Within hybrid DFT (HSE06), monoclinic BaPd8P2 (001) (C2/m) (7.5 Å film) is found to have an electronic DOS in a window of about ±0.2 eV centered on the Fermi energy of 0.332 states/eV per atom.

Copper on the platinum site in tetragonal SrPt2GaAl (I-4m2) (1 in 10) was studied in hybrid DFT (HSE06), where its substitution energy E_sub equals 1.89 eV.

Within HISS, tetragonal SnGeO4 (110) (I41md) (9.2 Å film) is found to have a computed lowest direct bandgap of 4.551 eV.

tetragonal LaPdZnGa2 (100) (I-4m2) (8.7 Å film) was studied in DFT-PBEsol, where its electronic DOS in a window of about ±0.2 eV centered on the Fermi energy equals 0.552 states/eV per atom.

Selenium on the sulfur site in tetragonal AgZn2InS4 (I-42m) (1 in 16) was studied in DFT (r2SCAN), where its lattice parameter a equals 5.606 Å, its unit-cell parameter c equals 11.26 Å, its avg. dopant–NN distance (4 neighbors) equals 2.528 Å and its lattice volume change on a per-atom basis equals 0.897 %.

Within PET-OMat-S (machine-learned potential), tetragonal Mo8Rh4Al3Ni (I4/mmm) is found to have a heat of formation of -0.14 eV atom⁻¹.

orthorhombic Ta3NbN4 (100) (Imm2) (4.4 Å film) was studied in DFT-PBEsol, where its E_surf equals 3.43 J/m2.

Within DFT-PBEsol, cobalt on the rhodium site in tetragonal CeRh2Si2 (I4/mmm) (1 in 10) is found to have a substitution energy E_sub of 0.82 eV.

Within hybrid DFT (HSE06), a neutral germanium antisite on the scandium site (next to 2 As, 1 Ge and 3 Te) in triclinic Sc6GeAs2Te3 (P-1) (36-atom cell) is found to have an electronic DOS in a window of about ±0.4 eV centered on the Fermi energy of 0.288 states/eV per atom.

Barium on the strontium site in cubic perovskite strontium metasilicate (1 in 8) was studied in r²SCAN+D3(BJ)-ATM, where its substitution energy E_sub equals 1.53 eV.

Within DFT (r2SCAN), monoclinic YAlNb2O8 (C2) is found to have an arithmetic mean of the Voigt and Reuss shear moduli of 75.45 GPa, a polycrystalline Young's modulus (Hill) of 201.1 GPa, a VRH Poisson's ratio of 0.332, a polycrystalline longitudinal sound velocity of 7.403 km/s, a v_t (polycrystal) of 3.710 km/s and a θ_D from the mean sound velocity of 559.7 K.

Bromine on the chlorine site (site 1 of 2) in rhombohedral Na2PbMnCl6 (R3) (1 in 24) was studied in DFT (LDA) (remark: doubtful: it includes the strain energy of another functional's geometry), where its substitution energy E_sub equals 0.26 eV.